Calculated properties

## rutile TiO₂ (No. 136), vanadium dopant on a Ti site, charge -1, spin 1, about D2h symmetry, nucleus: O with 2 Ti at 1.91 to 1.93 Å and 1 V at 2.00 Å, 2.0 Å from the atom with the most spin, mean of 2 alike
HSE06 results
principal ¹⁷O hyperfine value (smallest in size): 1.38 MHz
principal ¹⁷O hyperfine value (middle in size): 2.78 MHz
principal ¹⁷O hyperfine value (largest in size): 5.13 MHz
core-polarization part of the isotropic ¹⁷O hyperfine coupling: -0.73 MHz

## monoclinic HfO2 (P21/c), In on Hf's site next to S on O's site, charge 0, spin 1/2, on the O site with 3 Hf at a mean 2.08 Å, about C1 symmetry, nucleus: O with 4 Hf at 2.15 to 2.24 Å, 2.85 Å from the atom with the most spin
HSE06 results
remark: this charge is never the stable one
principal ¹⁷O hyperfine value (smallest in size): -6.53 MHz
principal ¹⁷O hyperfine value (middle in size): -6.57 MHz
principal ¹⁷O hyperfine value (largest in size): -24.1 MHz
core-polarization part of the isotropic ¹⁷O hyperfine coupling: 4.72 MHz

## HfZrO4 (Pc), Al on Hf's site next to Y on Hf's site, polar orthorhombic phase, Hf and Zr in alternate (001) planes, charge -1, spin 1/2, about C1 symmetry, nucleus: O with 1 Zr at 2.06 Å, 1 Hf at 2.10 Å and 1 Y at 2.14 Å, 2.92 Å from the atom with the most spin
HSE06 results
remark: this charge is never the stable one
principal ¹⁷O hyperfine value (smallest in size): -0.47 MHz
principal ¹⁷O hyperfine value (middle in size): -0.57 MHz
principal ¹⁷O hyperfine value (largest in size): -11.1 MHz
core-polarization part of the isotropic ¹⁷O hyperfine coupling: 2.79 MHz

## monoclinic ZrO₂ (No. 14), In_Zr center, charge 0, spin 1/2, about C1 symmetry, nucleus: O with 3 Zr at 2.10 to 2.17 Å and 1 O at 2.33 Å, 2.33 Å from the atom with the most spin
HSE06 results
remark: a lower, rearranged state exists
principal ¹⁷O hyperfine value (smallest in size): -0.14 MHz
principal ¹⁷O hyperfine value (middle in size): -1.03 MHz
principal ¹⁷O hyperfine value (largest in size): -139 MHz
core-polarization part of the isotropic ¹⁷O hyperfine coupling: 39.7 MHz

## alpha-quartz SiO₂ (No. 154), (Hf_Si–S_O) defect complex, charge -1, spin 1/2, about C1 symmetry, nucleus: O with 2 Si at 1.60 to 1.64 Å, 3.46 Å from the atom with the most spin
HSE06 results
remark: this charge is never the stable one
principal ¹⁷O hyperfine value (smallest in size): -88.8 MHz
principal ¹⁷O hyperfine value (middle in size): -89.0 MHz
principal ¹⁷O hyperfine value (largest in size): -101 MHz
core-polarization part of the isotropic ¹⁷O hyperfine coupling: 1.18 MHz

## sapphire (Al₂O₃), (Cl_O–Ge_Al) defect complex, charge +1, spin 1/2, about C1 symmetry, nucleus: O with 3 Al at 1.83 to 1.97 Å and 1 Ge at 2.01 Å, 2.01 Å from the atom with the most spin
HSE06 results
remark: this charge is never the stable one
principal ¹⁷O hyperfine value (smallest in size): -108 MHz
principal ¹⁷O hyperfine value (middle in size): -108 MHz
principal ¹⁷O hyperfine value (largest in size): -174 MHz
core-polarization part of the isotropic ¹⁷O hyperfine coupling: 16.4 MHz

## monoclinic Ga₂O₃, Sr_Ga center, charge +2, spin 3/2, on the Ga site with 6 O at a mean 2.00 Å, about Cs symmetry, nucleus: O with 2 Ga at 1.88 to 2.04 Å and 1 Sr at 2.39 Å, with the most spin, mean of 2 alike
HSE06 results
remark: a lower, rearranged state exists; a state with opposed spins is lower; the ground state is unsure
principal ¹⁷O hyperfine value (smallest in size): -0.92 MHz
principal ¹⁷O hyperfine value (middle in size): -1.36 MHz
principal ¹⁷O hyperfine value (largest in size): -91.6 MHz
core-polarization part of the isotropic ¹⁷O hyperfine coupling: 25.7 MHz

## rock salt MgO, (B_Mg–Sc_Mg) defect complex, charge -1, spin 1/2, about Cs symmetry, nucleus: O with 5 Mg at 1.98 to 2.06 Å, 3.23 Å from the atom with the most spin
HSE06 results
principal ¹⁷O hyperfine value (smallest in size): -11.0 MHz
principal ¹⁷O hyperfine value (middle in size): -11.0 MHz
principal ¹⁷O hyperfine value (largest in size): -17.2 MHz
core-polarization part of the isotropic ¹⁷O hyperfine coupling: 1.33 MHz